Simulation summary

Nb4Al4Si7C14 (P3m1, No. 156) by DFT-r2SCAN → density 4.44 g cm⁻³, signed distance to the hull of all other phases (positive above) 58 meV atom⁻¹, atomization energy per atom 6.50 eV/atom, N(EF) 0.05 per eV per atom
Ga12O17S (Cm, No. 8) by DFT-r2SCAN → density 5.81 g cm⁻³, signed distance to the hull of all other phases (positive above) 40 meV atom⁻¹, atomization energy per atom 4.82 eV/atom
ZnRuP2O7 (P2_1/c, No. 14) by r²SCAN+rVV10 → density 4.67 g cm⁻³, signed distance to the hull of all other phases (positive above) 110 meV atom⁻¹, atomization energy per atom 5.13 eV/atom
Ba2Sr2Hf3Nb4O15 (P4/mbm, No. 127) by DFT-r2SCAN → density 7.45 g cm⁻³, signed distance to the hull of all other phases (positive above) 11 meV atom⁻¹, atomization energy per atom 6.88 eV/atom, N(EF) 0.09 per eV per atom
NiCu3Ga (Cm, No. 8) by DFT-r2SCAN → density 9.06 g cm⁻³, signed distance to the hull of all other phases (positive above) 52 meV atom⁻¹, atomization energy per atom 3.94 eV/atom, N(EF) 0.40 per eV per atom
CaPbGeO4 (Pnma, No. 62) by r²SCAN+rVV10 → density 5.78 g cm⁻³, atomization energy per atom 5.13 eV/atom
Ce2HfO5 (C2/c, No. 15) by DFT-r2SCAN → density 7.57 g cm⁻³, signed distance to the hull of all other phases (positive above) 51 meV atom⁻¹, atomization energy per atom 7.28 eV/atom
YCdScTe4 (Imma, No. 74) by r²SCAN+rVV10 → density 5.38 g cm⁻³, signed distance to the hull of all other phases (positive above) 22 meV atom⁻¹, atomization energy per atom 4.09 eV/atom
Na4(BH4)3Br (P2/c, No. 13) by r²SCAN+rVV10 → density 1.73 g cm⁻³, signed distance to the hull of all other phases (positive above) 1 meV atom⁻¹, atomization energy per atom 3.18 eV/atom
MoOsB4 (P-6m2, No. 187) by DFT-r2SCAN → density 9.90 g cm⁻³, signed distance to the hull of all other phases (positive above) 71 meV atom⁻¹, atomization energy per atom 6.73 eV/atom, N(EF) 0.28 per eV per atom
ZnBeTe2 (R3m, No. 160) by r²SCAN+rVV10 → density 5.42 g cm⁻³, signed distance to the hull of all other phases (positive above) 28 meV atom⁻¹, atomization energy per atom 3.11 eV/atom
Zr4VMoC2N2 (Pmma, No. 51) by DFT-r2SCAN → density 7.13 g cm⁻³, signed distance to the hull of all other phases (positive above) 42 meV atom⁻¹, atomization energy per atom 7.00 eV/atom, N(EF) 0.29 per eV per atom
Cs4SnF3 (I-43m, No. 217) by DFT-r2SCAN → density 4.48 g cm⁻³, signed distance to the hull of all other phases (positive above) 51 meV atom⁻¹, atomization energy per atom 3.27 eV/atom
Sr5Bi2O2 (Ima2) by DFT-r2SCAN → density 5.40 g cm⁻³, signed distance to the hull of all other phases (positive above) 60 meV atom⁻¹, atomization energy per atom 4.06 eV/atom
RhTi23O48 (Cm, No. 8) by r²SCAN+U → density 3.80 g cm⁻³
LiGa2Al3O8 (P4_332, No. 212) by DFT-r2SCAN → density 4.59 g cm⁻³, signed distance to the hull of all other phases (positive above) -31 meV atom⁻¹, atomization energy per atom 5.74 eV/atom
half-Heusler ScNiSb (F-43m) by DFT-r2SCAN → density 6.67 g cm⁻³, signed distance to the hull of all other phases (positive above) -237 meV atom⁻¹, atomization energy per atom 4.71 eV/atom
hafnium ditelluride (HfTe2) (P-3m1, No. 164) by optB86b-vdW → density 8.06 g cm⁻³, signed distance to the hull of all other phases (positive above) -91 meV atom⁻¹, N(EF) 0.29 per eV per atom
cobalt disulfide (CoS2) (P4_2/nmc, No. 137) by r²SCAN+rVV10 → density 3.55 g cm⁻³, signed distance to the hull of all other phases (positive above) 483 meV atom⁻¹, atomization energy per atom 3.74 eV/atom, N(EF) 0.69 per eV per atom [lab value: CoS2 (Pa-3): density = 4.732 g/cm³]
Ca3Al2As2Se2 (R-3m, No. 166) by r²SCAN+rVV10 → density 3.67 g cm⁻³, signed distance to the hull of all other phases (positive above) 31 meV atom⁻¹, atomization energy per atom 4.33 eV/atom
2H-tungsten disulfide by r²SCAN+D4 → density 7.53 g cm⁻³, signed distance to the hull of all other phases (positive above) -921 meV atom⁻¹ [lab value: density = 7.6 g/cm³]
Hf11Ti35AlSi (Pm, No. 6) by DFT-r2SCAN → density 6.98 g cm⁻³, signed distance to the hull of all other phases (positive above) 71 meV atom⁻¹, atomization energy per atom 5.06 eV/atom, N(EF) 0.89 per eV per atom
KYCdSeS2 (R3m, No. 160) by r²SCAN+rVV10 → density 4.00 g cm⁻³, signed distance to the hull of all other phases (positive above) 27 meV atom⁻¹, atomization energy per atom 4.26 eV/atom
Ti2Co3Ni3 (P63/mmc) by DFT-r2SCAN → density 8.11 g cm⁻³, signed distance to the hull of all other phases (positive above) 35 meV atom⁻¹, atomization energy per atom 4.99 eV/atom, N(EF) 0.54 per eV per atom